Simulation summary

Formula & Case & Functional & Remark & Result \\
\hline
amorphous In-Ga oxide (In:Ga = 1:2) & O atom (bonded to 2 In and 2 Ga at 1.87 to 2.38 Å), defect-free, quenched sample 2 & HSE06 on r2SCAN geometries & such values missed their lab check; a learned potential made the glass & quadrupole coupling C_Q of ¹⁷O 2.90 MHz \\
methylated amorphous SiO2 (a model of SiOCH), with 2.8 Si-CH3 and 1.4 OH per nm², carrying the product of C-H* + RuO4 → C-(RuO4·H)* & H2 adsorbed, 1.45 nm² cell & r2SCAN+rVV10 & not checked against measurements; one patch of a glass that a learned potential made; the slab may have a lower form & molecular adsorption energy (negative if bound) -0.08 eV \\